{"compound": "wurtzite aluminum nitride", "space_group": "P6_3mc", "system": "Ga on the Al site paired with O on the N site (Ga_{Al}–O_{N}), spin-1/2 center with charge 0, near-Cs symmetry", "method": "r²SCAN on HSE06 geometries", "remark": "this charge is never the stable one", "sum of Al atomic spin populations [electrons]": 0.14, "sum of Ga atomic spin populations [electrons]": 0.39, "sum of N atomic spin populations [electrons]": 0.32, "sum of O atomic spin populations [electrons]": 0.15}
{"compound": "zinc-blende gallium arsenide", "system": "Ir on the Ga site (Ir_{Ga}), net magnetization 0 μB (q = +2), 1 μB (q = +1)", "method": "HISS", "generalized coordinate change ΔQ, charge states +2/+1 [amu^½ Å]": 2.57, "maximum atomic displacement between charge states +2 and +1 [Å]": 0.12}
{"compound": "step BH3* + F* → BH2* + HF* on Rh(111) with a preadsorbed F coverage of 11.9 nm⁻²", "system": "surface cell area 1.01 nm²", "method": "harmonic transition-state theory on rev-vdW-DF2", "remark": "this method missed its lab check on clean surfaces' barriers; only an estimate, as no saddle converged", "log10 of the forward rate constant in s⁻¹ at 200 °C, per site at unit coverages": 9.1, "log10 of the forward rate constant in s⁻¹ at 300 °C, per site at unit coverages": 9.8, "log10 of the forward rate constant in s⁻¹ at 400 °C, per site at unit coverages": 10.4}
{"compound": "hydroxylated hexagonal La2O3(0001), with 10.0 OH per nm²", "system": "reaction O-La(C5H5)2* + H2O → O-La(C5H5)(OH)* + CpH (co-reactant's ligand exchange; following O-H* + LaCp3 → O-La(C5H5)2* + CpH; the grafted La is bonded to one O and two OH of the surface), 1.20 nm² cell", "method": "transition-state theory on rev-vdW-DF2//r²SCAN+rVV10", "remark": "r2SCAN+rVV10 missed its lab check on barriers; the barrier may be largely the molecule's release from another site; the products lie above the transition state; the reference surface relaxed to a lower form; the surface rearranged as it relaxed", "log10 of the rate in s⁻¹ per unoccupied site for gas-phase reactant at 1 Torr crossing the barrier at 200 °C": 3.7, "log10 of the rate in s⁻¹ per unoccupied site for gas-phase reactant at 1 Torr crossing the barrier at 300 °C": 3.5, "log10 of the rate in s⁻¹ per unoccupied site for gas-phase reactant at 1 Torr crossing the barrier at 400 °C": 3.3, "log10 of the rate constant in s⁻¹ from the adsorbed state at 100 °C": 3.8, "log10 of the rate constant in s⁻¹ from the adsorbed state at 200 °C": 5.9, "log10 of the rate constant in s⁻¹ from the adsorbed state at 300 °C": 7.2}
{"compound": "reaction AlH(CH3)2* → AlH(CH3)* + CH3* on Al-terminated γ-TiAl(110) precovered with 10.2 CH3 per nm²", "system": "surface cell area 1.37 nm²", "method": "harmonic transition-state theory on RPBE//rev-vdW-DF2", "remark": "the surface itself rearranges; an adsorbed state may be short-lived; it may split as it lands; the layer has a lower arrangement that the search missed; the layer rearranges into a higher form than its reference, and a lower one may exist; may include a further rebuilding of the surface; may be too fast, as any rise to the separated fragments isn't counted; the reactant is unbound in this method, so this means little", "log10(k_f/s⁻¹) at 200 °C": -28.5, "log10(k_f/s⁻¹) at 300 °C": -21.7, "log10(k_f/s⁻¹) at 400 °C": -16.8}
{"compound": "hexagonal gallium nitride", "system": "Cd on the Ga site paired with a vacancy on the Ga sublattice (Cd_{Ga}–V_{Ga}), net magnetization 3 μB (q = -1), 2 μB (q = -2)", "method": "DD-r²SCAN", "remark": "the spin is unsure; the pair isn't bound at some charges", "charge-state transition level (-1/-2) referenced to the VBM [eV]": 2.00, "charge-state transition level (-1/-2) under the CBM [eV]": 1.69}
{"compound": "HfO2 (hafnium oxide)", "space_group": "Pca2_1", "system": "Si on the Hf site paired with a vacancy on the O sublattice (Si_{Hf}–V_{O}), net charge 0, oxygen site of coordination number 3, defect symmetry C1", "method": "r2SCAN meta-GGA", "average Si–O bond length over 2 bonds to the defect Si [Å]": 1.751, "net spin magnetic moment [Bohr magnetons]": 0}
{"compound": "rutile GeO2", "space_group": "P42/mnm", "system": "As on Ge's site next to a vacancy of Ge, charge -2, spin 1/2, about C1 symmetry, nucleus: O with 3 Ge at 1.87 to 1.92 Å, 2.65 Å from the atom with the most spin", "method": "HSE06 hybrid DFT", "¹⁷O HFC principal value A_ii (lowest in magnitude) [MHz]": -0.31, "oxygen-17 hyperfine interaction tensor eigenvalue with the middle absolute value [MHz]": -0.59, "oxygen-17 hyperfine interaction tensor eigenvalue farthest from zero [MHz]": -12.0, "core spin-polarisation contribution to A_iso(¹⁷O) [MHz]": 2.79}